Calculated properties

Calculations on monoclinic Cu2Al9 (No. 14) (strained +6.75% in shear between [010] and [100]) with PBEsol yield a calculated Eg of 0.00 eV.
Calculations on trigonal Pb3Zn3Se5Te (No. 156) with HSEsol yield a calculated Eg of 0.79 eV.
With HSE06, we obtain for monoclinic Ag2CrGaO4 (No. 12) a calculated Eg of 2.50 eV.
Calculations on orthorhombic FeSi2 (-2% isotropic strain within the (010) plane) with HSE06 yield a calculated Eg of 1.72 eV. In experiments on unstrained FeSi2 (β, Cmce), the band gap is 0.85 eV (direct).
Calculations on trigonal La2Au6Al (No. 164) with r2SCAN+rVV10+SOC yield a calculated Eg of 0.00 eV.
Calculations on trigonal In2Al4As5Bi (No. 156) ((0001) biaxial strain, ε∥ = -2.25%, ε⊥ = 0) with r2SCANh yield a calculated Eg of 0.83 eV.
Calculations on tetragonal Ti4TaC5 (No. 87) (pressure: 5 GPa) with WC yield a calculated Eg of 0.00 eV.
Calculations on Ca2Co3P (R-3m) with PBEsol yield a calculated Eg of 0.00 eV.